First-principles data

ωB97M-V/SMD//B3LYP-D4 gives the second transition state in the aqueous cleavage of the Zn-O bond of Zn(OH)(H2O)2-OIn(OH)2(H2O) (a cluster model of an oxide of In, Ga, Zn or Sn, such as IGZO or ITO) by HCl (3 further explicit waters, etchant at 1 mol/L, its parts already together, a path on which the metal first binds the new group; at this point: Zn-O breaks) an intrinsic atomic orbital charge on the central Zn of 1.52 e and an intrinsic atomic orbital charge on the leaving O of -0.94 e.
ωB97M-V/SMD//B3LYP-D4 predicts that the transition state in the aqueous cleavage of the Zn-O bond of Zn(OH)(H2O)2-OGa(OH)2(H2O) (a cluster model of an oxide of In, Ga, Zn or Sn, such as IGZO or ITO) by OH⁻ (3 further explicit waters, etchant at 1 mol/L, hydrolysis; at this point: Zn-O breaks) has an intrinsic atomic orbital charge on the central Zn of 1.54 e and an intrinsic atomic orbital charge on the leaving O of -0.96 e.
ωB97M-V/SMD//B3LYP-D4 gives the third transition state in the aqueous cleavage of the Zn-O bond of Zn(OH)(H2O)2-OSn(OH)3 (a cluster model of an oxide of In, Ga, Zn or Sn, such as IGZO or ITO) by HF2⁻ (3 further explicit waters, etchant at 1 mol/L, a path on which the metal first binds the new group; at this point: Zn-O breaks) an intrinsic atomic orbital charge on the central Zn of 1.59 e and an intrinsic atomic orbital charge on the leaving O of -0.91 e.
ωB97M-V/SMD//B3LYP-D4 gives the second transition state in the aqueous cleavage of the Zn-O bond of Zn(OH)(H2O)2-OGa(OH)2(H2O) (a cluster model of an oxide of In, Ga, Zn or Sn, such as IGZO or ITO) by HF with H3O⁺ (3 further explicit waters, etchant at 1 mol/L, its parts already together, a path on which the metal first binds the new group; at this point: Zn-O breaks) an intrinsic atomic orbital charge on the central Zn of 1.58 e and an intrinsic atomic orbital charge on the leaving O of -0.91 e.